Calculated properties

TaNiAs2 (P-3m1)
functional: r2SCAN
calculated band gap with SOC: 0.00 eV

orthorhombic Y2Rh2Sb (Immm, orthorhombic)
functional: r2SCAN
calculated band gap with SOC: 0.00 eV